{"compound": "4H-silicon carbide", "system": "O_C–Ga_Si pair, 4H polytype, charge -1, on the C site with 4 Si at 1.89 Å and the Si site with 4 C at 1.89 to 1.90 Å, atom: Ga with 3 C at 1.98 to 2.08 Å and 1 O at 2.25 Å, part of the defect", "method": "PBEsol ΔSCF on r²SCAN geometries", "remark": "such values missed their lab check, which had only other elements", "core-level Ga 2p binding-energy shift (relative to Ga on Si's site at charge -1) [eV]": 0.12}
{"compound": "cubic gallium phosphide", "system": "V_Ga–N_P pair, charge -3, atom: Ga with 1 N at 1.91 Å and 3 P at 2.42 Å, 1.9 Å from the defect", "method": "r²SCAN ΔSCF", "remark": "such values missed their lab check, which had only other elements; one k-point can split like atoms by about 0.3 eV", "core-level Ga 2p binding-energy shift (relative to the perfect crystal) [eV]": -0.89, "initial-state part of the Ga 2p shift (relative to the perfect crystal) [eV]": -1.06, "final-state (screening) part of the Ga 2p shift (relative to the perfect crystal) [eV]": 0.17}
{"compound": "hexagonal gallium nitride", "system": "S_N–F_N pair, charge +1, atom: Ga with 2 N at 1.96 Å, 1 S at 2.38 Å, 1 F at 2.41 Å and 1 Ga at 2.49 Å, 2.4 Å from the defect", "method": "r²SCAN ΔSCF", "remark": "such values missed their lab check, which had only other elements", "core-level Ga 2p binding-energy shift (relative to the perfect crystal) [eV]": 0.17, "initial-state part of the Ga 2p shift (relative to the perfect crystal) [eV]": 0.56, "final-state (screening) part of the Ga 2p shift (relative to the perfect crystal) [eV]": -0.39}
{"compound": "amorphous ternary oxide containing indium and gallium in a mole ratio of 1 to 5", "system": "Ga atom (with a share of the trapped electrons; neighbours O at 1.92, 1.92 and 1.97 Å; nearest metal Ga at 2.50 Å; 1.87 Å from the defect) at an O vacancy (charge 0; the missing O was bonded to 4 Ga; nearest metals Ga at 1.9 Å, Ga at 1.9 Å, Ga at 2.4 Å, Ga at 2.8 Å and Ga at 3.1 Å)", "method": "LAK ΔSCF on r²SCAN geometries", "remark": "not checked against measurements; a learned potential made the glass; includes a lasting rearrangement of the glass", "core-level Ga 2p binding-energy shift (relative to its element's mean in the defect-free film) [eV]": -0.61}
{"compound": "amorphous Ga-Zn oxide (Ga:Zn = 5:1)", "system": "Ga atom (with a share of the trapped electrons; neighbours O at 1.86, 1.87 and 1.91 Å; nearest metal Ga at 2.40 Å; 2.39 Å from the defect) at interstitial H (charge -1; as a hydroxyl; nearest metals Ga at 2.3 Å, Ga at 2.4 Å, Ga at 2.4 Å, Zn at 2.7 Å and Ga at 3.1 Å)", "method": "HSE06 ΔSCF on r²SCAN geometries", "remark": "not checked against measurements; a learned potential made the glass; metals trap two of the electrons; includes a lasting rearrangement of the glass; without the cell's charged background, about 0.2 eV higher per unit of positive charge", "core-level Ga 2p binding-energy shift (relative to its element's mean in the defect-free film) [eV]": -0.92}
{"compound": "Si3N4 on the polar faces of GaN", "system": "Ga atom (bonded to 3 N at 1.87 to 1.89 Å and 1 H at 1.95 Å; bonded to the added H; 3.3 Å into the GaN from the interface at the N face (000-1) of GaN) at interstitial H (charge +1; 5.2 Å into the GaN from the interface at the N face (000-1) of GaN) in a stack", "method": "PBEsol ΔSCF on HSE06 geometries", "remark": "atoms' shifts narrowly missed their lab check; one small model of the interface", "core-level Ga 2p binding-energy shift (relative to the same atom without the defect) [eV]": 1.17, "initial-state part of the Ga 2p shift (relative to the same atom without the defect) [eV]": 1.28, "final-state (screening) part of the Ga 2p shift (relative to the same atom without the defect) [eV]": -0.11}
{"compound": "coherently strained Al₀.₂₅Ga₀.₇₅N on GaN(0001)", "system": "Ga atom (bonded to 3 N at 1.95 to 2.00 Å; 1.9 Å from the defect's centre; 0.9 Å into the GaN from the interface at the Ga face (0001) of GaN) at an N vacancy (charge 0; spin moment 1 μB; 1.6 Å into the GaN from the interface at the Ga face (0001) of GaN) in a stack", "method": "HSE06 ΔSCF", "remark": "atoms' shifts narrowly missed their lab check; one small model of the interface; the alloy is an ordered stand-in; the mean of any spin-split line", "core-level Ga 2p binding-energy shift (relative to the mean line inside the GaN without the defect) [eV]": -0.17}
{"compound": "SiO₂ on InGaZnO₄ (both amorphous)", "system": "Ga atom (bonded to 4 O at 1.81 to 2.05 Å and 1 Cl at 2.39 Å; bonded to the added Cl; 2.4 Å into the amorphous InGaZnO4 from the interface) at an O vacancy with added Cl (charge +1; 3.3 Å into the amorphous InGaZnO4 from the interface) in a stack", "method": "r²SCAN ΔSCF on HSE06 geometries", "remark": "atoms' shifts narrowly missed their lab check; one small model of the interface; includes a wider rearrangement of the stack", "core-level Ga 2p binding-energy shift (relative to the mean line inside the amorphous InGaZnO4 without the defect) [eV]": 0.74}
{"compound": "amorphous oxide with a metal composition of In:Ga:Zn = 3:1:2", "system": "Ga atom (neighbours O at 1.82, 1.87, 1.88, 1.93 and 2.21 Å; nearest metal Ga at 2.97 Å; 2.5 Å from the defect) at interstitial H (charge +1; as a hydroxyl; nearest metals In at 2.5 Å, Ga at 2.5 Å, In at 2.6 Å, In at 2.7 Å and Zn at 2.8 Å)", "method": "HSE06 ΔSCF on r²SCAN geometries", "remark": "not checked against measurements; a learned potential made the glass; without the cell's charged background, about 0.2 eV higher per unit of positive charge", "core-level Ga 2p binding-energy shift (relative to its element's mean in the defect-free film) [eV]": -0.25}
{"compound": "amorphous Ga2O3", "system": "Ga atom (with a share of the trapped electrons; neighbours O at 1.87, 1.96 and 1.98 Å; nearest metal Ga at 2.68 Å; 1.61 Å from the defect) at an O vacancy (charge 0; the missing O was bonded to 3 Ga; nearest metals Ga at 1.6 Å, Ga at 1.8 Å, Ga at 2.1 Å, Ga at 3.1 Å and Ga at 3.3 Å)", "method": "r²SCAN ΔSCF", "remark": "not checked against measurements; a learned potential made the glass", "core-level Ga 2p binding-energy shift (relative to its element's mean in the defect-free film) [eV]": -0.88}
{"compound": "amorphous In-Ga-Zn oxide (In:Ga:Zn = 2:3:1)", "system": "Ga atom (neighbours O at 1.80, 1.89 and 1.92 Å; H at 1.59 and 2.01 Å; nearest metal Ga at 2.91 Å; 1.59 Å from the defect) at an O vacancy holding two H (charge 0; as two H on metals; the missing O was bonded to 2 In and 1 Ga; nearest metals Ga at 1.8 Å, In at 2.1 Å, In at 2.5 Å, Ga at 3.0 Å and Zn at 3.0 Å)", "method": "LAK ΔSCF on r²SCAN geometries", "remark": "not checked against measurements; a learned potential made the glass", "core-level Ga 2p binding-energy shift (relative to its element's mean in the defect-free film) [eV]": 0.05}